| Compound | Case | Functional | Average relative displacement of anions and cations on polarization reversal [Å] | Path-averaged Z* per anion [e] |
|---|---|---|---|---|
| polar orthorhombic (Pca21) ZrO₂ with La on 6.25% of the cation sites and compensating vacancies on 1.56% of the O sites | (111) epitaxial film, biaxial strain of -2%, alloy modelled by one Zr₃₀La₂O₆₃ SQS, spatially uniform switching by oxygen transit through the metal planes, via Pbcm | r²SCAN+rVV10 | 0.681 | -2.02 |
| magnesium- and hafnium-codoped wurtzite AlN, with 8.33% and 8.33% of cation sites occupied, respectively | Al₄₀Mg₄Hf₄N₄₈ SQS (one configuration), (0001) film strained biaxially by -3%, homogeneous +P to -P or reverse switching through the layered hexagonal structure | r²SCAN+rVV10 | 1.265 | -2.91 |
| polar orthorhombic (Pca21) Hf₀.₂₅Zr₀.₇₅O₂ with Ca on 3.12% of the cation sites and compensating vacancies on 1.56% of the O sites | no applied stress, Zr₂₄Hf₇CaO₆₃ quasirandom supercell (one configuration), homogeneous reversal via polar-spacer layer interchange | r²SCAN+rVV10 | 0.539 | -1.97 |